First-principles data

* Lu2VAsO8 (I-4m2): r2SCANh (remark: doubtful: it includes the strain energy of another functional's geometry) LuAsO4–LuVO4 mixing energy (I41/amd endmembers as reference) 0.075 meV/atom